Compound, Space group, System, Functional, Result
IrTe2, Pnnm, -, SCAN, DOS near E_F (about ±0.2 eV) 0.756 states/eV per atom
ordered Hf0.25Zr0.25Ti0.5N, Cmmm, +1.5% biaxial strain in the (001) plane, PW91, "DOS near E_F (about ±0.2 eV) 0.459 states/eV per atom; strain energy 7.688 meV per atom; average in-plane normal stress (+ tensile, − compressive) 7.557 GPa"